First-principles data

tetragonal YNiGa2Al4 in P4/mmm by MACE-MPA-0 (machine-learned potential) => K0 85 GPa
tetragonal MgZn4STe4 in I-4 by MACE-MPA-0 (machine-learned potential) => K0 46 GPa
tetragonal Mn2GeTe4 in I-42m by DFT-r2SCAN (remark: doubtful: it relaxed to a cell whose proportions differ from the given one's by over 8%) => K0 25 GPa
SrGe3Si in I4mm by PET-MAD-S 1.6 (machine-learned potential) => K0 58 GPa